First-principles data

We ran DD-PBE0 on HSE06 geometries on the (Va_Al–Hf_Al) defect complex in theta-Al2O3 (charge +1, spin 3/2, on the Al site with 4 O at a mean 1.77 Å and the Al site with 4 O at a mean 1.77 Å, about Cs symmetry, nucleus: Hf with 6 O at 1.98 to 2.16 Å, part of the defect, 3.41 Å from the atom with the most spin) (remark: the ground state is unsure) and found that its N↑ − N↓ in the atom's Voronoi cell is -0.006 electrons.

We ran DFT (PBEsol) on Ga_Nb at the 71° mixed 1/2⟨111⟩ dislocation in Nb (Im-3m, cubic) (1/2⟨111⟩(110) slip system, dislocation line along ⟨111⟩, one defect every 8.5 Å along the dislocation) (remark: the same calculation in r2SCAN missed its lab check in other metals) and found that its segregation energy to the dislocation, sign chosen so that positive means attraction is 0.41 eV.

We ran RPBE on a single Re adatom on Rh(110) (remark: the same calculation in r2SCAN+rVV10 missed its lab check on metal adatoms; the adatom is metastable, as it's lower once it enters or rearranges the surface) and found that its E_ads (vs. isolated atom, negative = bound) is -5.617 eV.

When the gas-phase abstraction Ru(cymene)(tmm) + F → Ru(cyclo[C(CH(CH3)2)CHCHC(CH2)CHCH])(tmm) + HF (cymene: p-cymene, tmm: trimethylenemethane) is calculated with ωB97X-D3(BJ), the Ru Hirshfeld charge (first product) is 0.35 e, the F-H distance (new bond, second product) is 0.93 angstrom, the BO_Mayer(F–H) of the new bond in product 2 is 0.97 and the F Hirshfeld charge (product 2) is -0.22 e.

We ran LAK on r²SCAN geometries on an O atom (bonded to 3 Ga; 3.73 Å from the defect) at an O vacancy holding two H (charge 0; as two H on metals; the missing O was bonded to 3 Ga; nearest metals Ga at 2.0 Å, Ga at 2.1 Å, Ga at 2.5 Å, Ga at 3.4 Å and In at 3.5 Å) in amorphous In-Ga oxide (In:Ga = 1:5) (remark: such values missed their lab check; a learned potential made the glass) and found that its oxygen-17 quadrupolar coupling C_Q is 5.48 MHz.

When F on O's site next to Y on Zr's site in HfZrO4 (Pc) (an ordered alloy, in its lowest form at each charge) is calculated with DD-r²SCAN (remark: not checked against measurements), the relaxation volume in charge state 0 is 6.1 Å^3, the slope of the defect formation energy versus biaxial strain in the (001) plane (tensile positive) for charge state 0 is -106 meV/% and the strain derivative of the defect formation energy under uniaxial tension along [100], charge state 0 is -31 meV/%.

We ran RPBE//rev-vdW-DF2 on the reaction Ru(dmbd)(CO)3* → Ru(CO)3* + dmbd* on Ru(10-15) precovered with 1.2 dmbd per nm² (1.69 nm² cell, dmbd: 2,3-dimethylbutadiene) (remark: the clean surface was searched harder than the layer) and found that its transition-state destabilisation relative to the clean surface, both energies referenced to the gas (positive = less stable) is 0.91 eV.

We ran CCSD(T)//PBE0-D3(BJ) on the gas-phase reaction Al(OAc)3 → Al(OAc)2 + OAc (remark: not checked against measurements; the program warned about an electronic state) and found that its bond dissociation energy at 298 K (as an enthalpy) is 588.9 kJ/mol.

We ran r²SCAN on HSE06 geometries on the (Va_O–P_Si) defect complex in zircon (ZrSiO4) (charge 0, spin 1/2, about Cs symmetry, nucleus: Zr with 7 O at 2.12 to 2.28 Å, 3.67 Å from the atom with the most spin) (remark: not checked against measurements) and found that its quadrupolar coupling constant of ⁹¹Zr is -47.2 MHz.

We ran PBEsol on HSE06 geometries on Ru_Zr in monoclinic ZrO2 (P2_1/c, monoclinic) (charge -3, spin 1/2, about C1 symmetry, nucleus: Zr with 7 O at 1.98 to 2.30 Å, 3.65 Å from the atom with the most spin) (remark: this charge is never the stable one) and found that its N↑ − N↓ in the atom's Voronoi cell is 0.014 electrons.

When a shorted capacitor of tetragonal (P4mm) BaTiO3 (001) between Fe(001) electrodes (16 cation planes thick, ending in TiO2 below and BaO above, bcc Fe strained to fit the film, abrupt single-domain model, polarized away from the top interface, planes counted from the interface that the polarization points away from) is calculated with r²SCAN+rVV10 (remark: not checked against measurements), the out-of-plane polar cation–anion displacement in cation layer 7 is 0.12 angstrom, the out-of-plane polar cation–anion displacement in cation layer 8 is 0.13 angstrom, the out-of-plane polar cation–anion displacement in cation layer 9 is 0.11 angstrom, the out-of-plane polar cation–anion displacement in cation layer 10 is 0.13 angstrom, the out-of-plane polar cation–anion displacement in cation layer 11 is 0.11 angstrom and the out-of-plane polar cation–anion displacement in cation layer 12 is 0.12 angstrom.

We ran PBE0-D3(BJ) on r²SCAN+rVV10 geometries on the reaction Na-O + H2 → Na-H + H-O of one molecule with one Na-O bond in Na2Si2O5 with an amorphous structure (at one 2.41 Å bond picked for a low transition state, with the attacked Na bonded to 4 O, and the leaving O to 1 Si and 4 Na at angles of 76°, 89°, 112° and 137° to the bond) (remark: barely checked against measurements; a learned potential made the glass; other bonds change too; probably about 0.2 eV too low, to judge by coupled cluster on molecules; the search is unsure in glasses with a metal) and found that its energy of the transition state with respect to the separated reactants (free molecule and glass) is 1.33 eV.